Calculations on GaTa3N6 in Cm with r2SCAN yield a magnetic moment per atom of 0.00 μB per atom.